Calculated properties

With PET-OMat-S (machine-learned potential), we obtain for Sc3Mn2IrGe3 [Amm2] a cell volume per atom of 16.6 Å³/atom.
With PET-MAD-S 1.6 (machine-learned potential), we obtain for cubic BaCuSi [P213] a cell volume per atom of 24.2 Å³/atom.
Calculations on monoclinic Ba2CN2Br2 [C2/m] with r2SCAN+SOC yield a cell volume per atom of 26.8 Å³/atom.
Calculations on rhombohedral YMoW3Cu3O12 [R-3] with MACE-MPA-0 (machine-learned potential) yield a cell volume per atom of 11.7 Å³/atom.